First-principles data

- C₁₈H₃₈N₄O₇ [#5]: r2SCAN+rVV10 average Bader volume of C 7.5 Å3, average Bader volume of H 5.6 Å3, average Bader volume of O 17.1 Å3, average Bader volume of N 13.1 Å3
- C₂₆H₃₈N₂ [#2]: r2SCAN with spin–orbit coupling valence-band spin splitting 0.00 meV, valence-band spin-splitting coefficient α 0.00 eV Å, spin-splitting energy ΔE (CB) 0.00 meV, spin-splitting strength α in the conduction band 0.00 eV Å
- Na2Pb3ThSe6 [C2/m]: r2SCAN+rVV10 shifted to the HSE06 gap refractive index at 589 nm for light polarized along b 3.18, a-axis refractive index at 589 nm 3.18, refractive index at 589 nm normal to the ab plane 3.36
- Ca2 Ge3 Ir1 [#69]: r2SCAN meta-GGA Ir 5d electron count per atom (filled states) 8.4, mean energy of the filled iridium 5d states measured from the Fermi level -2.39 eV, Ge 4s electron count per atom (filled states) 1.5, mean energy of the filled germanium 4s states measured from the Fermi level -8.76 eV, Ge 4p electron count per atom (filled states) 3.2, mean energy of the filled germanium 4p states measured from the Fermi level -3.04 eV